compound  symmetry  functional  result  measured
CaLaHg4  P6/mmm  PBEsol  formation energy per atom -0.6 eV per atom  -
BaAlGe  P63/mmc  PBEsol, harmonic  lowest Γ-point optical phonon frequency (PBEsol, negative if imaginary) 44 cm⁻¹; highest Γ-point phonon frequency without LO-TO splitting (PBEsol) 345 cm⁻¹; lowest phonon frequency at cell-doubling q-points (PBEsol, negative if imaginary) 44 cm⁻¹; PBEsol frequency of the most unstable phonon mode (negative, or 0 if no mode is unstable) 0 cm⁻¹; maximum phonon frequency (PBEsol) 345 cm⁻¹; mean vibrational frequency calculated with the PBEsol functional 147 cm⁻¹  -
trigonal Ba3Th3Sb2As4  P-3m1  r2SCAN+rVV10  formation energy per atom -1.5 eV per atom  -
rhombohedral Bi2ThB2O8  R-3m  r2SCAN+rVV10  min. optical phonon freq. (Γ point) -116 cm⁻¹; highest optical phonon frequency for q → 0 including the nonanalytic term 1099 cm⁻¹  -
Zr13Rh7  P3m1  r2SCAN  spin polarization of the current (negative for minority spin) 0.0 %; lowest intraband plasma frequency over all polarization directions 1.32 eV; max. eigenvalue of the ω_p tensor 1.52 eV; ρλ 34.5 10⁻¹⁶ Ω m²; ρλ along the best axis 29.0 10⁻¹⁶ Ω m²; resistivity times electron mean free path along the axis where the product is largest 38.1 10⁻¹⁶ Ω m²  -
trigonal NaSrBiF6  P3  HSE06  magnetic moment 0.0 μB/atom  -
antifluorite dipotassium selenide  -  r2SCAN  ρ_calc 2.30 g cm⁻³; energy above the convex hull of competing phases -191 meV/atom; cohesive energy per atom 2.71 eV per atom  density = 2.29 g/cm³ (cubic, 298 K), cohesive energy = 2.7 eV per atom (heats of formation)
BaPtSi3  I4mm  linear response in r2SCAN  electron-phonon interaction constant λ 0.54  electron–phonon coupling constant = 0.5 (BaNiSn3 type, by McMillan's formula, assuming mu* = 0.13)
CsSbO(OH)4  I-4  HSE06  formation energy per atom -1.3 eV per atom  -
orthorhombic SrPdS  Cmcm  r2SCAN  mean atomic volume 22 Å^3/atom  -
orthorhombic VMnGe  Pnma  r2SCAN  formation energy per atom -0.3 eV per atom  -
trigonal BaSr4CaO6  P3m1  HSE06  calculated smallest direct gap 4.29 eV; ρ_calc 5.03 g cm⁻³; energy above the convex hull of competing phases 32 meV/atom  -